First-principles data

According to r2SCAN meta-GGA, tetragonal YZr2Ru3 in P4/mmm, tetragonal has an energy of formation of -0.62 eV/atom. According to r2SCAN+rVV10, monoclinic C11H16Cl4 in P21, monoclinic has an energy of formation of -0.18 eV/atom. At the r2SCAN+rVV10 level, monoclinic K2HoScTe4 in P2/m, monoclinic shows an energy of formation of -1.56 eV/atom. According to r2SCAN+U, orthorhombic LiNi2O4 in Imma, orthorhombic has an energy of formation of -1.23 eV/atom. At the r2SCAN meta-GGA level, tetragonal Hf5Rh4Cu in P4/mmm, tetragonal shows an energy of formation of -0.73 eV/atom. According to r2SCAN meta-GGA, tetragonal La2Ir4Ge3As in P-4m2, tetragonal has an energy of formation of -0.89 eV/atom. At the r2SCAN meta-GGA level, orthorhombic Ra2Au in Pnnm, orthorhombic shows an energy of formation of -0.52 eV/atom. According to r2SCAN meta-GGA, rhombohedral Cu3NiTi8S16 in R3m, rhombohedral has an energy of formation of -1.35 eV/atom. At the r2SCAN meta-GGA level, monoclinic Sr2In2Al in C2/m, monoclinic shows an energy of formation of -0.49 eV/atom. At the r2SCAN meta-GGA level, orthorhombic ScHf2Co4Ge4 in Immm, orthorhombic shows an energy of formation of -0.56 eV/atom. According to r2SCAN meta-GGA, TlCuSn2S4 in Cmcm has an energy of formation of -0.42 eV/atom. At the r2SCAN meta-GGA level, CaLa2GeN in P4/mmm shows an energy of formation of -1.04 eV/atom. According to r2SCAN meta-GGA, orthorhombic NdIrIn2 in Cmcm, orthorhombic has an energy of formation of -0.66 eV/atom. According to r2SCAN meta-GGA, monoclinic Ag8InGa2 in C2/m, monoclinic has an energy of formation of -0.01 eV/atom. At the r2SCAN+rVV10 level, rhombohedral LiGeCl3 in R3m, rhombohedral shows an energy of formation of -1.40 eV/atom. According to r2SCAN+rVV10, triclinic C18H22N4O6 in P-1, triclinic has an energy of formation of -0.34 eV/atom. At the r2SCAN meta-GGA level, tetragonal PdPt2Au9 in P4/mmm, tetragonal shows an energy of formation of -0.01 eV/atom. At the r2SCAN+U level, Mn3VO8 in Cmc21 shows an energy of formation of -1.95 eV/atom. According to r2SCAN meta-GGA, Hf5Zr2N2 in C2/m has an energy of formation of -0.84 eV/atom. At the r2SCAN meta-GGA level, tetragonal Ti2Ni2In in P42/mnm, tetragonal shows an energy of formation of -0.44 eV/atom. At the r2SCAN+rVV10 level, hexagonal AcTeF in P63/mmc, hexagonal shows an energy of formation of -3.17 eV/atom. According to r2SCAN+rVV10, monoclinic C2H5N4Cl in P21, monoclinic has an energy of formation of -0.07 eV/atom. At the r2SCAN meta-GGA level, tetragonal Zr3Si in I4/mmm, tetragonal shows an energy of formation of -0.32 eV/atom. In the lab, Zr3Si (P42/n) shows a formation enthalpy of -52 kcal/mol (single crystal, 298.15 K). At the r2SCAN+rVV10 level, tetragonal LiLaSb2 in P4/nmm, tetragonal shows an energy of formation of -1.06 eV/atom.